First-principles data

Q: What does r²SCAN give for Fe11Pt5 (#123)?
A: The ρ is 12.39 g/cm³, the signed distance to the hull of all other phases (positive above) is 41 meV/atom, the crystal binding energy relative to isolated atoms is 5.18 eV/atom and the N(EF) is 0.64 per eV per atom.

Task: estimate the r2SCAN+rVV10 result for ordered Mg0.5Hg0.25Zn0.25Se (#121).
Answer: rigidity modulus 18 GPa and tensile modulus 49 GPa